Calculated properties

With MACE-MPA-0 (machine-learned potential), we obtain for Ta5Nb3Co8 in Cm a polycrystalline transverse sound velocity of 2.243 km/s and a Debye characteristic temperature from elastic data of 310.2 K.

Calculations on Zn2HgMgTeSe3 in Cm with PET-OMat-S+D3(BJ) (machine-learned potential) yield a polycrystalline transverse sound velocity of 1.819 km/s and a Debye characteristic temperature from elastic data of 204.1 K.